{"compound": "the gas-phase dissociative electron attachment e⁻ + AlMe(OtBu) → AlMe + OtBu⁻", "method": "PBE0-D3(BJ)//ωB97X-D3(BJ)", "remark": "not checked against measurements", "thermochemical threshold at 0 K [eV]": 1.76}
{"compound": "fluorine at the coincidence-lattice interface between the (001) faces of Mo and TiN", "system": "0.79 nm² of interface per solute atom, surface cell ratio 8:9, relative rotation 45°, residual TiN strain -0.7% / -0.7%", "method": "RPBE", "remark": "the same calculation in r2SCAN missed its lab check; an idealized interface, with no sites tried inside the TiN", "ΔW_sep per solute atom (Rice-Wang), solute on the TiN fracture surface, negative for embrittlement [eV]": -1.96}
{"compound": "nucleophilic attack by F⁻(aq) on the SiON model cluster Si(OSiH₃)₂(NH₂)-NHSiH₃ with rupture of the Si–N bond", "system": "with 3 extra explicit water molecules and 1 M etchant, via an associative route", "method": "PBE0-D3(BJ)/SMD//B3LYP-D4", "remark": "this method missed its lab check; in ωB97M-V/SMD it lies below a neighboring minimum, so is no barrier from that side", "ΔG_TS4 relative to the sum of the isolated reactants (H transfer, T = 25 °C) [kJ/mol]": 50.3, "free energy of the fifth transition state (hydrogen transfer) with respect to the isolated reactants at 25 °C [kJ/mol]": 60.2}
{"compound": "near-interfacial nitrogen vacancy in the Si₃N₄/Si(001) system", "system": "depth 0.5 Å in Si (interface 2), site coordinated by 3 Si", "method": "HSE06", "remark": "one site in one model", "total spin magnetisation in charge state 0 [Bohr magnetons]": 1, "shortest Si-Si distance across the vacancy in charge state 0 [Å]": 2.40, "max. Hirshfeld spin per atom (Si, q = 0) [Bohr magnetons]": 0.25}
{"compound": "Nb grown pseudomorphically on Al(100)", "method": "PBEsol", "remark": "the same calculation in r2SCAN+rVV10 missed its lab check on wetting; the program warned about an electronic state", "binding energy per atom of the first monolayer relative to free atoms (positive = bound) [eV]": 7.15}
{"compound": "monoclinic HfO₂", "space_group": "P2₁/c", "system": "Tiᵢ defect, total spin moment of 1 μB in the +1 charge state and 0 μB in the 0 charge state", "method": "DD-r2SCAN + one-dimensional multiphonon theory with HSE06 coupling", "remark": "the spin is unsure; near or past the s-wave limit, so it only shows fast capture; such values missed their lab check badly, and real capture can be far faster", "σ_n(T = 300 K) for direct multiphonon capture of an electron at a defect of charge +1 [cm²]": 6.3e-13}
{"compound": "wurtzite AlN with 8.33% Zn on the cation sublattice and 8.33% O on the anion sublattice", "system": "zero external stress, single Al₄₄Zn₄N₄₄O₄ SQS cell, concerted ferroelectric switching via layered hexagonal geometry", "method": "r2SCAN+rVV10", "remark": "this method missed its lab check; real films switch at far lower fields", "intrinsic switching field from the maximum slope of the energy path, forward [MV/cm]": 31.1, "backward intrinsic coercive field (maximum-slope estimate from the switching path) [MV/cm]": 29.9}
{"compound": "5-layer stack of WSe2 in AbA BcB CbC AcA CbC stacking", "system": "stacking listed bottom to top, anions in uppercase", "method": "r2SCAN+rVV10", "remark": "not checked against measurements", "⟨φ⟩_5 − ⟨φ⟩_4 (layer averages of the electrostatic potential at the atoms, numbered from the lowest layer) [mV]": -53.4, "transferred electron density Δn from layer 4 (lower) to layer 5 (upper) [×10¹² cm⁻²]": 1.50}
{"compound": "a-SiO₂ (4.1 OH/nm²)", "system": "C atom (in a molecule with no bond to the surface; bonded to 2 H and 2 C; one of 2 alike) of intact adsorbed 3-hexyne, surface coverage 0.69 nm⁻²", "method": "r2SCAN ΔSCF on r2SCAN+rVV10 geometries", "remark": "its lab check passed, but had no case like this; one small patch, and a learned potential made the glass; the surface is metastable, as it has a lower form", "binding energy E_b of the carbon 1s level with respect to the vacuum level of the surface without adsorbates (calibrated to one measured line) [eV]": 291.14}
{"compound": "two-atom system of uncharged Mo and Tc in free space", "system": "lowest electronic state found, head-on collision, vs. center-of-mass energy", "method": "scalar-relativistic MP2", "remark": "not checked against measurements; far from CCSD(T), as second order isn't enough", "distance of closest approach at 3 eV [Å]": 1.494, "distance of closest approach at 10 eV [Å]": 1.426, "distance of closest approach at 30 eV [Å]": 1.301}
{"compound": "LaF₃ surface with (0001) orientation", "system": "ligand transfer F* + AlCl(CH3)2 → Cl* + AlF(CH3)2, which hands Cl to a top La atom (originally bonded to 9 F), surface area of 1.33 nm² per cell", "method": "ωB97M-V//r2SCAN+rVV10", "remark": "not checked against measurements", "ΔE_ads before reaction (negative if bound) [eV]": -1.92, "ΔE_r from isolated reactants to desorbed products [eV]": -0.44, "energy of reaction from the isolated reactants to the adsorbed products, without desorption [eV]": -2.54, "desorption energy of the gaseous reaction product [eV]": 2.11}
{"compound": "stack of α-In2Se3-type In2S3 (fourfold side up), α-In2Se3-type In2S3 (fourfold side up) and α-In2Se3-type In2S3 (fourfold side down) (bottom to top) in AcBbA BaCcB CaAbC stacking", "system": "stacking listed bottom to top, anions in uppercase", "method": "HSE06 on r2SCAN+rVV10 geometries", "remark": "not checked against measurements; rough, as the gap is nearly or fully closed", "⟨φ⟩_2 − ⟨φ⟩_1 (layer averages of the electrostatic potential at the atoms, numbered from the lowest layer) [mV]": 1720.9, "⟨φ⟩_3 − ⟨φ⟩_2 (layer averages of the electrostatic potential at the atoms, numbered from the lowest layer) [mV]": 36.6}
{"compound": "rutile TiO₂ codoped with 1 Al_Ti and 1 F_O per 8 f.u.", "system": "epitaxial (001) film at a biaxial strain of +2%, most stable of the arrangements tested, Cm phase, in the ideal rutile frame with a ≤ b", "method": "PBEsol", "remark": "not checked against measurements; undoped rutile TiO2 comes out much too soft; includes local shifts around the defects", "site-averaged Ti polar displacement δ_a [Å]": 0.025, "polar displacement parallel to b averaged over titanium sites [Å]": 0.025, "average polar displacement of Ti along c [Å]": 0.054}
{"compound": "surface reaction CH₃N(C)CH₂* + O* ⟶ CH₃N(C)CH* + OH* on the W(110) slab", "method": "optB88-vdW//rev-vdW-DF2", "remark": "the same calculation in rev-vdW-DF2 missed its lab check", "barrier height from the separately adsorbed reactants [eV]": 1.62}
{"compound": "CH₃C(CH₂)CHC(CH₂)(CH₃)O* → CH₃C(CH)CH₂* + CH₃C(CH₂)O* on Ru(101̄5)", "method": "r2SCAN+rVV10//rev-vdW-DF2", "remark": "the same calculation in rev-vdW-DF2 missed its lab check", "activation barrier relative to the adsorbed reactant [eV]": 0.73}
{"compound": "clean Mo(110) surface", "system": "MoCl5 adsorbed on a full inhibitor layer of butanal (bound by butanal → C4H7O* + ½ H2; 5.9 per nm²), less one molecule per cell,, at a gas pressure of 10 Pa, in a 1.54 nm² simulation cell", "method": "transition-state theory on r2SCAN+rVV10", "remark": "not checked against measurements; each molecule is taken to wait as the bound ion; the adsorbed precursor is ionized, so this holds only at about one per cell; with estimated vibrations", "log10(θ) at adsorption-desorption equilibrium for the intact molecule, 400 °C, reactions ignored": -0.4}
{"compound": "Mo vacancy on Mo/Si-terminated A15 Mo3Si(211)", "system": "unreconstructed surface, lowest-energy termination", "method": "RPBE + transition-state theory with r2SCAN vibrations", "remark": "the same calculation in r2SCAN missed its lab check on pure metals' adatoms; a lower path may exist; this ideal face wouldn't be stable in equilibrium", "log10 D_defect (cm²/s) at 300 °C, ∥ [011̄]": -24.3, "log10(δD_s / cm³ s⁻¹) at 100 °C along [011̄], stoichiometric crystal": -51.3, "log10(δD_s / cm³ s⁻¹) at 300 °C along [011̄], stoichiometric crystal": -36.6, "log10(δD_s / cm³ s⁻¹) at 400 °C along [011̄], stoichiometric crystal": -32.5}
{"compound": "Si(100)-(2×1):H with one H per dimer atom", "system": "reaction MoCl5 → MoCl5* (in which the surface's Si-Si bond parts), A = 1.18 nm² per cell", "method": "HSE06-D3(BJ)//r2SCAN+rVV10", "remark": "r2SCAN+rVV10 missed its lab check on barriers; a spin crossing wasn't calculated; a structure isn't fully relaxed; other bonds change too", "barrier height measured from the adsorbed state [eV]": 0.66, "apparent activation energy relative to the separated reactants [eV]": -0.34}
{"compound": "the gas-phase ion-pair formation e⁻ + SiMe3F → SiMe2F⁺ + CH3⁻ + e⁻", "method": "CCSD(T)//ωB97X-D3(BJ)", "remark": "not checked against measurements", "thermochemical threshold at 0 K [eV]": 10.77}
{"compound": "zb-Al₀.₆₇Sc₀.₃₃N:Lu with Lu on 4.17% of cation sites", "system": "no applied stress, one SQS realization with cell contents Al₃₀Sc₁₆Lu₂N₄₈", "method": "r2SCAN+rVV10", "remark": "not checked against measurements", "a [Å]": 4.561}
{"compound": "[CrCl₄(OH)(H₂O)]2− in water", "system": "octahedrally coordinated, quartet spin state", "method": "ωB97M-V/SMD//B3LYP-D4 with no outer waters", "smallest WBI between Cr and a bonded Cl atom": 0.38, "maximum Cr–Cl Wiberg bond index": 0.53, "Wiberg bond order of the Cr–hydroxide bond": 0.58, "Wiberg bond index (WBI) of the Cr–water bond": 0.23}
{"compound": "single zirconium atom on free-standing graphene with a four-atom vacancy centred on one C with its three neighbours, its 6 edge atoms each bonded to one H", "method": "RPBE on r2SCAN+rVV10 geometries", "remark": "not checked against measurements; assumes that the spin changes freely; leaving the opening costs more", "penetration barrier through the sheet from the landing site [eV]": 0.30, "activation energy for penetration of the sheet from its lowest-energy site [eV]": 0.49}
{"compound": "InGaZnO₄ (amorphous, low density, 4.75 g/cm³)", "system": "O atom (bonded to 1 In and 2 Zn; 2.60 Å from the defect) at interstitial H (charge -1; as a hydroxyl; nearest metals Zn at 2.4 Å, Zn at 2.4 Å, Zn at 2.5 Å, Zn at 2.5 Å and Ga at 2.6 Å)", "method": "r²SCAN", "remark": "such values missed their lab check; a learned potential made the glass; it may ionize in a larger cell; metals trap two of the electrons, and in HSE06 such forms are almost never as stable as charge +1", "electric quadrupole coupling constant C_Q of the O-17 nucleus [MHz]": 3.75, "asymmetry parameter η of the electric field gradient tensor": 0.22}
{"compound": "EI fragmentation Ir(CO)(PF₃) + e⁻ → [PF₃]⁺ + Ir(CO) + 2e⁻ (gas phase)", "method": "r2SCAN-D4//ωB97X-D3(BJ)", "remark": "not checked against measurements", "thermochemical threshold at 0 K [eV]": 12.97}
{"compound": "two-atom system of uncharged Al and Rh in free space", "system": "energy: CM frame, scattering: classical, potential: repulsive part, state: lowest found", "method": "scalar-relativistic r2SCAN", "remark": "not checked against measurements", "σ_m at 100 eV [Å²]": 3.56, "σ_m at 300 eV [Å²]": 2.18, "σ_m at 1000 eV [Å²]": 1.09, "σ_m at 3000 eV [Å²]": 0.521}
{"compound": "amorphous In-Ga-Zn oxide (In:Ga:Zn = 2:1:2)", "system": "Zn atom (neighbours O at 1.95, 2.00, 2.00 and 2.02 Å; nearest metal In at 3.08 Å), defect-free, quenched sample 3", "method": "LAK ΔSCF on r2SCAN geometries", "remark": "not checked against measurements; a learned potential made the glass", "Zn 2p core-level binding energy shift relative to the Zn average in the defect-free film [eV]": 0.20}
{"compound": "clean GaN(000-1)-2×2 with Ga adatoms", "system": "reaction N2H4(g) → NH2* + NH2* (dissociative adsorption; NH2 goes to the N rest atom and NH2 to the Ga adatom) at an adatom and the nearest rest atom (bare Ga and bare N), 1.05 nm² cell", "method": "RPBE//r2SCAN+rVV10", "remark": "not checked against measurements", "adsorption energy of the reactant before it reacts (negative values mean binding) [eV]": -1.07, "reaction energy with the separated reactants as the zero of energy, to the product [eV]": -2.17}
{"compound": "tetragonal BaTiO3", "space_group": "P4mm", "system": "H on O's site, on the 1b site with 2 Ti neighbours at a mean 2.05 Å", "method": "DD-RSH-CAM", "remark": "the perfect host is probably unstable at 0 K; this method missed its lab check on levels", "no-phonon line energy for hole trapping by the defect in charge state 0 [eV]": 3.30, "Franck–Condon relaxation energy on hole trapping by the 0 charge state [eV]": 1.26, "average phonon energy ⟨ħω⟩ for hole trapping at a defect of charge 0 [meV]": 91, "lower bound on the Huang–Rhys factor S for hole capture in charge state 0": 13.8, "classical barrier for nonradiative hole capture in charge state 0 [eV]": 0.82, "peak emission energy E_em for hole capture at charge 0 (if radiative) [eV]": 2.03}
{"compound": "dissociative attachment process e + CHFBr₂ → Br⁻ + CHFBr in the gas phase", "method": "B2GP-PLYP-D3(BJ)//ωB97X-D3(BJ)", "remark": "not checked against measurements", "thermochemical threshold at 0 K [eV]": -0.55}
{"compound": "[Si(C₆H₆O₇)(OH)₃]⁻ dissolved in water", "system": "trigonal bipyramidal, singlet, ligand bound by 1 alcohol O and 1 carboxyl O, protonated at carboxyl O ×2; ligand, in any protonation state: citrate", "method": "ωB97M-V/SMD//B3LYP-D4 with no outer waters", "IAO partial charge of Si [e]": 1.87, "intrinsic atomic orbital charge on the citrate ligand [e]": -1.27, "mean q_IAO per OH ligand [e]": -0.53, "IAO partial charge of the most positively charged hydrogen atom [e]": 0.431}
{"compound": "the aqueous cleavage of the Si-O bond of Si(OH)2F-OSiH3 (a cluster model of SiO2) by F⁻ with NH4⁺", "system": "3 further explicit waters, etchant at 1 mol/L, its parts already together, associative path", "method": "r2SCAN-D4/SMD//B3LYP-D4", "remark": "this method missed its lab check", "reactant-complex free energy at 25 °C, referenced to the free reactants [kJ/mol]": -0.5, "Gibbs free energy of the first transition state (Si-F bond formation) relative to the separated reactants at 25 °C [kJ/mol]": 22.3, "G(adduct intermediate) − G(separated reactants) at 25 °C [kJ/mol]": 0.5, "Gibbs free energy of TS2 (Si–O bond cleavage) relative to the separated reactants at 25 °C [kJ/mol]": 50.9, "free energy of the product complex with respect to the isolated reactants at 25 °C [kJ/mol]": 11.2}
{"compound": "gas-phase dissociative ionization e⁻ + P(OMe) → P⁺ + OCH3 + 2 e⁻", "method": "CCSD(T)//ωB97X-D3(BJ)", "remark": "not checked against measurements", "thermochemical threshold at 0 K [eV]": 13.68}